DFT results

## HfRuIrIn(111) in F-43m
r2SCAN results
surface energy: 2.57 J/m2

## Ac4Cu2Te3 in C2/m, (112) surface
r2SCAN results
surface energy: 0.57 J/m2

## Cu3Hg4Ga(210) in P4/mmm
r2SCAN results
remark: perhaps lowered by a distortion
surface energy: 0.40 J/m2

## K2Sc6S9(0001) in P-31m
r2SCAN results
surface energy: 0.19 J/m2

## RuSbI(111) in P2_13
r2SCAN+rVV10 results
remark: may be polar
surface energy: 1.11 J/m2

## Sr5Ta4O15(01-13) in P-3m1
r2SCAN results
surface energy: 1.04 J/m2

## Ba2MgO3(015) in Immm
r2SCAN results
surface energy: 0.38 J/m2

## Ba4As2Te in I-42d, (001) surface
r2SCAN+rVV10 results
surface energy: 0.71 J/m2

## IrOsSbTeS2 in P21, (001) surface
r2SCAN+rVV10 results
surface energy: 1.26 J/m2

## cubic BTO(211) in Pm-3m
r2SCAN+rVV10 results
remark: may be polar
surface energy: 2.44 J/m2

## Li2NbO3(101) in Immm
r2SCAN+rVV10 results
surface energy: 1.20 J/m2

## Mg3CdV2F12 in Cmm2, (100) surface
r2SCAN+U results
surface energy: 0.68 J/m2

## SrNb2Se4(100) in Pbcn
r2SCAN+rVV10 results
remark: may be polar
surface energy: 1.12 J/m2

## Ni4SnSb12(110) in Im-3, spin polarisation off
r2SCAN results
surface energy: 0.41 J/m2

## Sc3BO2 in P63/mmc, (11-20) surface
r2SCAN results
remark: perhaps lowered by a distortion
surface energy: 0.54 J/m2

## Al4IrF15(01-12) in R-3c
r2SCAN results
surface energy: 1.21 J/m2

## IrAg53Au6Zn20(0001) in R3m
r2SCAN results
surface energy: 0.87 J/m2

## CdZnSn2N4(010) in Pmn2_1
r2SCAN+rVV10 results
surface energy: 1.12 J/m2

## Zr3WRe5(021) in Cmcm
r2SCAN results
surface energy: 3.08 J/m2

## h-ZrRuP in P-62m, (10-11) surface
r2SCAN results
surface energy: 2.05 J/m2

## SrMgO2(101) in Pnma
r2SCAN results
surface energy: 1.01 J/m2

## RhPd3In3Ga(100) in P4/nmm
r2SCAN results
surface energy: 0.91 J/m2

## Sc5Zr2Ta3Os10(105) in I4/mmm
r2SCAN results
surface energy: 3.01 J/m2

## YZr2N3(001) in I4/mmm
r2SCAN results
surface energy: 1.35 J/m2

## RbIn31 in I4/mmm, (201) surface
r2SCAN results
surface energy: 0.32 J/m2

## CaSc2O4 (calcium scandate) in Cmcm, (001) face
r2SCAN results
surface energy: 1.33 J/m2

## MgGa2Se4 in Pnnm, (010) surface
r2SCAN+rVV10 results
surface energy: 0.14 J/m2

## Ti2W2Au2C3(0001) in P-3m1
r2SCAN results
surface energy: 1.24 J/m2

## SrAgGa6(102) in P4/mmm
r2SCAN results
surface energy: 0.84 J/m2

## BaLa2O4 in P3m1, (0001) surface
r2SCAN+rVV10 results
surface energy: 0.54 J/m2

## MgHfIr2 in Fm-3m, (210) surface
r2SCAN results
surface energy: 2.57 J/m2

## Ga6Te5Se(10-13) in P-62m
r2SCAN+rVV10 results
surface energy: 0.59 J/m2